Simulation summary

Crystal  System  Theory  Remark  Quadrupole coupling C_Q of ⁶⁷Zn [MHz]  Field-gradient asymmetry η
InGaZnO$_4$ (amorphous, quench rate = 3 K/ps)  Zn atom (bonded to 4 O; 3.80 Å from the defect) at an O vacancy holding one H (charge +1; as H on metal; the missing O was bonded to 2 In and 1 Zn; nearest metals Zn at 1.8 Å, In at 2.1 Å, In at 2.1 Å, Ga at 3.3 Å and Zn at 3.5 Å)  DFT-r2SCAN  such values missed their lab check; a learned potential made the glass  -21.0  0.87